Within r2SCAN+rVV10, a 4-layer stack of InSe in AbbA BccB CaaC AccA stacking (sites lettered from the bottom, anions in capitals) (remark: not checked against measurements) is found to have an energy of the top of the valence band measured from the vacuum level on the upper side, at 0.11 of the distance from Γ to K of -5.728 eV, a layer 1 character of the valence-band maximum (bottom layer = 1) of 16 %, a layer 2 character of the valence-band maximum (bottom layer = 1) of 36 %, a layer 3 character of the valence-band maximum (bottom layer = 1) of 34 %, a layer 4 character of the valence-band maximum (bottom layer = 1) of 14 % and a conduction band edge at Γ with respect to the vacuum level above the slab of -4.550 eV.
Within ωB97M-V//ωB97X-D3(BJ), formation of separated GeH<sub>2</sub>⁻ and NH<sub>3</sub> from the weakly bound fragment complex GeH<sub>2</sub>(NH<sub>3</sub>)⁻ in the gas phase (remark: not checked against measurements) is found to have a reaction energy for dissociation at 0 K of 0.23 eV.
Cl on the Sc sublattice at the Σ5 (210)[001] symmetric tilt GB of Cu3Au-type Al<sub>3</sub>Sc (one solute atom per 1.12 nm²) was studied in DFT-PBEsol (remark: not checked against measurements; the solute relaxes over 1 Å off that site), where its min E<sub>seg</sub> vs. substitutional solute in bulk Al<sub>3</sub>Sc (E<sub>seg</sub> < 0: segregation favored) equals -0.99 eV.
An O atom (bonded to P and In of the surface; one of 2 alike) of reacted O3 (split into 3 × O (on In and P)) on bare InP(110) (coverage 0.68 per nm²) was studied in PBEsol ΔSCF on r2SCAN+rVV10 geometries (remark: not checked against measurements; other products may be lower), where its O 1s binding energy minus that of O bonded to O in gaseous O<sub>3</sub> equals -6.17 eV.
the gas-phase dissociative ionization e⁻ + CH3C≡CH → C2H + CH3⁺ + 2 e⁻ (parent molecule: propyne) was studied in r2SCAN-D4//ωB97X-D3(BJ), where its thermochemical threshold at 0 K equals 15.34 eV.
the aqueous cleavage of the Si-O bond of Si(OSiH3)3-OSiH3 (a cluster model of SiO2) by F⁻ (3 further explicit waters, etchant at 1 mol/L, associative path) was studied in r2SCAN-D4/SMD//B3LYP-D4 (remark: this method missed its lab check; in ωB97M-V/SMD it lies below a neighboring minimum, so is no barrier from that side), where its activation free energy from the separated reactants to the first transition state (Si–F bond formation) at 25 °C equals 45.0 kJ/mol.
Within HSE06 ΔSCF on r2SCAN geometries, an In atom (neighbours O at 2.06, 2.16, 2.17 and 2.21 Å; H at 1.78 Å; nearest metal Zn at 3.09 Å; 1.78 Å from the defect) at interstitial H (charge -1; as H on metal; nearest metals In at 1.8 Å, In at 2.3 Å, Zn at 2.4 Å, Zn at 3.0 Å and Zn at 3.1 Å) in amorphous 2:1:1 indium-gallium-zinc oxide (remark: not checked against measurements; a learned potential made the glass; usually not the lowest form at this charge; without the cell's charged background, about 0.2 eV higher per unit of positive charge) is found to have an In 3d XPS binding energy shift vs. the mean over In atoms in the defect-free film of -0.07 eV.
Within LAK on r2SCAN geometries, an O atom (bonded to 3 In and 1 Zn; 3.53 Å from the defect) at an O vacancy (charge +2; the missing O was bonded to 2 In and 1 Zn; nearest metals Zn at 2.2 Å, In at 2.3 Å, In at 2.7 Å, Zn at 3.2 Å and In at 3.3 Å) in amorphous 5:1:3 indium-gallium-zinc oxide (remark: such values missed their lab check; a learned potential made the glass) is found to have a ¹⁷O C_Q of -1.11 MHz.
Within RPBE on r2SCAN+rVV10 geometries, one Re atom on free-standing graphene with a Stone-Wales defect (remark: the same calculation in r2SCAN+rVV10 missed its lab check; a second code binds it more weakly) is found to have an adsorption energy at the most stable site, relative to the isolated atom (positive = bound) of 2.12 eV and an energy at the penetration transition state, referenced to the free atom of 1.09 eV.
[Al(C<sub>6</sub>H<sub>4</sub>O<sub>2</sub>)(OH)(H<sub>2</sub>O)<sub>3</sub>](aq) (octahedral, singlet, ligand bound by 2 phenolic O; ligand, in any protonation state: catecholate) was studied in B3LYP-D4/C-PCM with 12 explicit outer waters, where its mean bond length from Al to the ligand's phenolic O equals 1.901 Å, its average Al–O(hydroxide) bond length equals 1.827 Å, its mean bond length ⟨Al–O<sub>w</sub>⟩ equals 1.954 Å, its number of solute–outer water hydrogen bonds with the solute as donor equals 6 and its number of HOH···solute hydrogen bonds from the outer waters equals 6.
Within DFT-r2SCAN, a perfect crystal of fcc Ir (pulled normal to (113) at 0 K with the lateral lattice held and no shear, in its smallest cell, which allows no slip) is found to have a mean lateral stress (at the highest normal stress, tension positive) of 26.3 GPa.
Within scalar-relativistic CCSD(T), a pair of neutral Ga and Hf atoms in vacuum (lowest electronic state found, relative to the separate atoms) (remark: not checked against measurements; lacks spin-orbit coupling, which matters here) is found to have an interaction potential at an internuclear distance of 1 Å of 166.8 eV, an interaction potential at an internuclear distance of 1.1 Å of 106.0 eV, an interaction potential at an internuclear distance of 1.2 Å of 68.15 eV, an interaction potential at an internuclear distance of 1.3 Å of 44.05 eV, an interaction potential at an internuclear distance of 1.4 Å of 28.69 eV and an interaction potential at an internuclear distance of 1.5 Å of 18.74 eV.
Within transition-state theory on rev-vdW-DF2//r2SCAN+rVV10, the reaction H* + Cl* → HCl(g) (recombinative desorption) at the two atoms of one dimer (Ge-H and Sn-Cl) on otherwise hydrogen-covered germanium (001)-(2×1) surface (2.56 nm² cell) (remark: r2SCAN+rVV10 missed its lab check on barriers; the products lie above the transition state) is found to have a log₁₀ of the first-order rate constant for barrier crossing at 300 °C, in s⁻¹ of 1.0, a log₁₀ of the first-order rate constant for barrier crossing at 400 °C, in s⁻¹ of 2.8 and a log₁₀ of the first-order rate constant for barrier crossing at 500 °C, in s⁻¹ of 4.1.
Within binary-encounter-Bethe (BEB) theory on Hartree-Fock orbitals with an ωB97M-V threshold, gaseous GaMe2(SH) (name: dimethyl(sulfanyl)gallium) (remark: not checked against measurements) is found to have a peak electron-impact total ionization cross section (TICS) of 12.8 Å² and an electron energy at the ionization cross section maximum of 70 eV.
Within HSE06 (partly with r2SCAN force constants) + T-matrix and Boltzmann transport, Ge on Al's site in wurtzite AlN [P63mc] (charge +1, no free-carrier scattering, 1e20 defects/cm³) (remark: the same calculation in r2SCAN missed its lab check on dopants that give free carriers) is found to have a mode-averaged phonon scattering rate at 2 THz due solely to defect-induced mass disorder of 0.39 ns⁻¹, a mode-averaged phonon scattering rate at 3 THz due solely to defect-induced mass disorder of 2.6 ns⁻¹, a mode-averaged phonon scattering rate at 4 THz due solely to defect-induced mass disorder of 13 ns⁻¹, a mode-averaged phonon scattering rate at 6 THz due solely to defect-induced mass disorder of 160 ns⁻¹, a mode-averaged phonon scattering rate at 8 THz due solely to defect-induced mass disorder of 59 ns⁻¹ and a mode-averaged phonon scattering rate at 12 THz due solely to defect-induced mass disorder of 55 ns⁻¹.
Within RPBE//rev-vdW-DF2, detachment of CH<sub>3</sub>NC(CH<sub>3</sub>)NCH<sub>2</sub> from the Ru adatom of Ru(CH<sub>3</sub>NC(CH<sub>3</sub>)NCH<sub>2</sub>)* on Ru(10-15), with CH<sub>3</sub>NC(CH<sub>3</sub>)NCH<sub>2</sub> remaining on the surface (remark: the barrier may be too low, as DFT didn't follow the whole path) is found to have an energy barrier for the surface reaction from the adsorbed initial state of 1.08 eV.